First-principles data

At the r2SCAN+rVV10 level, Pd3Sn(110)/monoclinic Ga2O3(100) (remark: this method failed a lab check: work of separation) shows a W_sep of 1.11 J m⁻².
At the r2SCAN+rVV10 level, Ta2O5(111)/ScNbO4(010) shows a W_sep of 1.23 J m⁻², a closest atomic contact across the interface of 2.05 Å and an interfacial dipole of 0.56 eV.
At the r2SCAN+rVV10 level, C2/m In2Ge2O7(010) on P42/nmc HfO2(001) shows a W_sep of 1.73 J m⁻², a closest atomic contact across the interface of 2.07 Å and an interfacial dipole of -0.68 eV.
At the r2SCAN+rVV10 level, Pb(111) on a LaAlO3(10−14) substrate (remark: this method failed a lab check: a work of adhesion's change between two substrates) shows a W_sep of 0.50 J m⁻², a work of adhesion (limited to the metal's work of cohesion) of 0.50 J m⁻² and a contact angle θ of 86 deg.